Calculated properties

ordered Ba$_{0.8}$Ca$_{0.2}$Cl$_2$ in R-3m by r2SCAN with spin–orbit coupling => valence spin splitting 0.00 meV, valence spin splitting coefficient α 0.00 eV Å, conduction spin splitting 0.00 meV, conduction spin splitting coefficient α 0.00 eV Å